compound, system, functional, remark, "infrared intensity (per cell, field normal to the surface) [km/mol]"
"hydroxylated α-cristobalite SiO2(101) (single silanols, 4.9 OH/nm²)", "band of the O-H stretch of hydrogen-bonded OH bonded to Si (mixed with the O-H stretch of hydrogen-bonded OH bonded to Hf and Si; one mode per cell) at the reacting site after the step O-HfI3* + H2O → O-HfI2(OH)* + HI (earlier: HfI4 binds at O-H and loses I as HI), 1.6 nm² cell", r2SCAN+rVV10, not checked against measurements; the product may have lower forms, 150